DFT results

Q: What does mBEEF give for orthorhombic Ta₃Nb₂Bi (space group No. 65)?
A: The D(E) averaged from about 0.4 eV below to about 0.4 eV above E_F is 0.692 states/eV per atom.

Task: estimate the r2SCAN meta-GGA result for B19 WIr (space group Pmma) (+0.75% biaxial strain in the (100) plane).
Answer: D(E) averaged from about 0.2 eV below to about 0.2 eV above E_F 0.608 states/eV per atom, Fermi velocity averaged over the Fermi surface 5.857 10⁵ m/s, strain energy per atom 3.619 meV per atom and avg. in-plane stress (+ = tension) 5.063 GPa